Calculated properties

According to r²SCAN, NdGdZn$_2$As$_2$O$_2$ in #99 has a conduction-band effective mass of 0.28 m_e.